Simulation summary

intermetallic Y₂TiIr₂ (C2/c, monoclinic) was studied in r2SCAN, where its mean imaginary part of the interband dielectric function from 800 to 2500 nm equals 39.
Within r2SCAN, Zr₄Sn₂CN (P-3m1, trigonal) is found to have a mean imaginary part of the interband dielectric function from 800 to 2500 nm of 28.
NbNiSe3 (P21/m) was studied in r2SCAN+rVV10, where its mean imaginary part of the interband dielectric function from 800 to 2500 nm equals 18.
Within r2SCAN, Ca₂AgZn₄Ge₃ (calcium silver zinc germanide) (P-4m2, tetragonal) is found to have a mean imaginary part of the interband dielectric function from 800 to 2500 nm of 16.
Within r2SCAN, intermetallic Zr₂GaBi₃ (P-4m2, tetragonal) is found to have a mean imaginary part of the interband dielectric function from 800 to 2500 nm of 24.
Within r2SCAN, Sr₂Cu₃AgP₄ (strontium copper silver phosphide) (P-4m2, tetragonal) is found to have a mean imaginary part of the interband dielectric function from 800 to 2500 nm of 16.
intermetallic ScNiPt₂ (P4/mmm, tetragonal) was studied in r2SCAN, where its mean imaginary part of the interband dielectric function from 800 to 2500 nm equals 23.
intermetallic AgAu₅Zn₂ (Pbam, orthorhombic) was studied in r2SCAN, where its mean imaginary part of the interband dielectric function from 800 to 2500 nm equals 27.
Within r2SCAN, intermetallic ScTi₃Ir₄ (P4/mmm, tetragonal) is found to have a mean imaginary part of the interband dielectric function from 800 to 2500 nm of 20.
Within r2SCAN, Rh₄Zn₃Ge (rhodium zinc germanide) (I4/mmm, tetragonal) is found to have a mean imaginary part of the interband dielectric function from 800 to 2500 nm of 15.
Within r2SCAN, intermetallic MgPdAu₂ (I-4m2, tetragonal) is found to have a mean imaginary part of the interband dielectric function from 800 to 2500 nm of 21.
intermetallic HfGa (Cmcm, orthorhombic) was studied in r2SCAN, where its mean imaginary part of the interband dielectric function from 800 to 2500 nm equals 22.
intermetallic TaAl (P2₁/m, monoclinic) was studied in r2SCAN, where its mean imaginary part of the interband dielectric function from 800 to 2500 nm equals 29.
Within r2SCAN, Y₂ScMgC (yttrium scandium magnesium carbide) (P4/mmm, tetragonal) is found to have a mean imaginary part of the interband dielectric function from 800 to 2500 nm of 18.
Am3Bi (P63/mmc) was studied in r2SCAN+rVV10, where its mean imaginary part of the interband dielectric function from 800 to 2500 nm equals 26.
Within r2SCAN, LaNiIrSnP (P4/nmm) is found to have a mean imaginary part of the interband dielectric function from 800 to 2500 nm of 18.
Within r2SCAN, intermetallic TiMnRu₂ (P4/mmm, tetragonal) is found to have a mean imaginary part of the interband dielectric function from 800 to 2500 nm of 32.
PrRu₂Ge₂ (praseodymium ruthenium germanide) (I4/mmm, tetragonal) was studied in r2SCAN, where its mean imaginary part of the interband dielectric function from 800 to 2500 nm equals 19.
La4RuSe2S (P2/m) was studied in r2SCAN+rVV10, where its mean imaginary part of the interband dielectric function from 800 to 2500 nm equals 8.8.
ScRh₂P₂ (scandium rhodium phosphide) (I4/mmm, tetragonal) was studied in r2SCAN, where its mean imaginary part of the interband dielectric function from 800 to 2500 nm equals 29.
Nb₁₂Ge₃As (Pmmm, orthorhombic) was studied in r2SCAN, where its mean imaginary part of the interband dielectric function from 800 to 2500 nm equals 48.
Within r2SCAN+rVV10, Ac₄RhPtBr₂ (actinium rhodium platinum bromide) (P2/m, monoclinic) is found to have a mean imaginary part of the interband dielectric function from 800 to 2500 nm of 16.
Sc6GeTe3S2 (C2/m) was studied in r2SCAN, where its mean imaginary part of the interband dielectric function from 800 to 2500 nm equals 9.8.
Within r2SCAN, intermetallic LaScIn₆ (P4/mmm, tetragonal) is found to have a mean imaginary part of the interband dielectric function from 800 to 2500 nm of 41.